HfTi2O6 [#136], neutral oxygen vacancy (VO), O-rich chemical potentials
functional: r2SCAN
ΔEf: 5.44 eV

Ba3In2(AsO4)4 [#14], neutral oxygen vacancy (VO), O-rich chemical potentials
functional: HSE06
ΔEf: 2.48 eV